Calculated properties

- C14H18Au2Cl4N2 [C2/m, #12], +0.75% equibiaxial strain in (001): r²SCAN+D3(BJ) (remark: doubtful) mean electron mass 1.57 m_e
- Mg2Ge3ZnS6 [P2/m]: PET-OMAD-S (machine-learned potential) lowest optical phonon at the zone centre (negative if imaginary) 33.28 cm⁻¹
- FeGaI6 [Cm, #8], 1 GPa: r²SCAN+D3(BJ) net moment 0.62 μB/atom
- CoNi2Cu2Al5 [P4mm, #99]: DFT (PBEsol) net moment 0.04 μB/atom